Computed values

Compound; Symmetry; Functional; Width of hyperbolic range [eV]; Mean interband ε2 from 800 to 2500 nm
Y8AuSe4S3; R-3m; DFT-r2SCAN; 0.00; 26